Simulation summary

Mg on Al's site next to interstitial H in θ-Al2O3 (space group C2/m) (charge +1, spin 1/2, on the Al site with 6 O at a mean 1.93 Å, about C1 symmetry, nucleus: Al with 4 O at 1.73 to 1.83 Å, 1.83 Å from the atom with the most spin) was studied in PBEsol on HSE06 geometries (remark: HSE06, which gave the structure, may spread the hole too far), where its quadrupole coupling constant C_Q(²⁷Al) equals 7.83 MHz and its spin density integrated over the atom's Voronoi cell equals -0.002 electrons. Within DD-PBE0 on HSE06 geometries, a complex of a substitutional O impurity at the N site and a substitutional Zr impurity at the Al site in wurtzite aluminium nitride (charge -1, spin 1/2, about Cs symmetry, nucleus: Al with 4 N at 1.87 to 1.89 Å, 2.95 Å from the atom with the most spin, mean of 2 alike) (remark: the sign means little, as η is near 1) is found to have a quadrupole coupling constant C_Q(²⁷Al) of 2.46 MHz.